First-principles data

MgZnO2 (P3m1), -1% uniaxial strain along [0001] / DFT-PBEsol / mean transverse strain 0.320 %
Pb3C2Ge (P3m1), +1.5% uniaxial strain along [0001] / DFT-PBEsol / mean transverse strain -0.499 %
Fe5CoSe6 (P-3m1), +0.75% uniaxial strain along [11-20] / DFT-PBE / mean transverse strain -0.217 %
tetragonal V5B2Si (I4/mcm), +3% uniaxial strain along [110] / DFT-r2SCAN / mean transverse strain -0.610 %
Ti2Nb2Co5Ni (P4/mmm), -0.75% uniaxial strain along [110] / DFT-PBE / mean transverse strain 0.248 %
monoclinic TiHfO4 (Pc), +3.6% uniaxial strain along [010] / DFT-PBE / mean transverse strain -1.194 %
trigonal GaInSb2 (P3m1), -3% uniaxial strain along [0001] / DFT-PBEsol / mean transverse strain 0.722 %
TaCr3Si4 (R3), +1% uniaxial strain along [0001] / DFT-PBEsol / mean transverse strain -0.280 %
tetragonal Zn3SeTe2 (I-4m2), -1.2% uniaxial strain along [001] / DFT-PBEsol / mean transverse strain 0.439 %
tetragonal RuZrSr2O6 (P4/mmm), -0.5% uniaxial strain along [001] / DFT-PBEsol / mean transverse strain 0.118 %
hexagonal MoTaS2Te2 (P-6m2), -1.6% uniaxial strain along [0001] / rev-vdW-DF2 / mean transverse strain 0.187 %
rhombohedral Fe2BiTiO6 (R3), -0.75% uniaxial strain along [0001] / DFT-PBEsol (remark: not the ground state) / mean transverse strain 0.203 %
alpha-SnO (P4/nmm), +1.6% uniaxial strain along [001] / PBE+D3(BJ) / mean transverse strain -0.114 %
Pb2TiMnO6 (P4/mmm), -0.8% uniaxial strain along [110] / DFT (LDA) / mean transverse strain 0.225 %
wurtzite CuI, -0.8% uniaxial strain along [0001] / DFT-PBE / mean transverse strain 0.207 %
hexagonal MoTaSe4 (P-6m2), +1.2% uniaxial strain along [1-100] / PBE+D3(BJ) / mean transverse strain -0.225 %